Computed values

Task: estimate the PBE result for orthorhombic MnFePdNi2Pt3 (space group Amm2) (remark: doubtful).
Answer: excess enthalpy over a mechanical mixture of Amm2 MnFePdNi5 and Amm2 MnFePdPt5 -35.56 meV atom⁻¹

Q: What does PBEsol+U give for Bi at the Cu position in triclinic CuSe2O5 (space group P-1) (1 in 4) (remark: doubtful: the moment doesn't fit the electron count, so bands are partly filled on this k-mesh)?
A: The M_tot per cell is 0.619 Bohr magnetons and the largest on-site spin moment is 0.448 Bohr magnetons.

Task: estimate the PBEsol result for Sb substituting for Se in Mg2Zn2S3Se (space group P3m1) (1 in 4) (remark: doubtful: the moment doesn't fit the electron count, so bands are partly filled on this k-mesh).
Answer: M_tot per cell 0.556 Bohr magnetons and largest on-site spin moment 0.099 Bohr magnetons

Task: estimate the PBEsol result for Sb at the S position in a sheet of ordered InSe0.5S0.5 (25% Sb).
Answer: work function φ 5.67 eV